| Compound | Case | Method | Remark | Quadrupole coupling C_Q of ¹⁷O [MHz] |
|---|---|---|---|---|
| amorphous InGaZnO4 | O atom (bonded to 2 In, 1 Ga and 1 Zn at 1.89 to 2.36 Å), defect-free, quenched sample 6 | HSE06 on r2SCAN geometries | such values missed their lab check; a learned potential made the glass | 3.44 |